Simulation summary

A (110)-oriented surface of zinc-blende ZnO (11.3 Å film) was studied in HSE06@PBE, where its VBM depth below vacuum equals 7.41 eV. When ZnO (P63mc) is measured, the ionisation energy is 7.82 eV (photoemission threshold).
Within HSE06@PBE, the (110) surface of CsCl (space group Pm-3m) (8.4 Å film) is found to have a VBM depth below vacuum of 6.41 eV. When CsCl (Pm-3m) is measured, the ionisation energy is 7.71 eV (photoelectric threshold).